Calculated properties

DFT-HSE06 predicts that Au₃Al (space group No. 139) (remark: doubtful: it includes the strain energy of another functional's geometry) has a formation energy of -0.2 eV/atom. DFT-PBEsol gives CsZnBi (space group P4/nmm) a formation energy of -0.3 eV/atom. DFT-r2SCAN predicts that Fe₃AlSiGe (space group No. 123) has a formation energy of -0.1 eV/atom. LAK gives NiAs-type IrSn (space group No. 194) a formation energy of -0.2 eV/atom.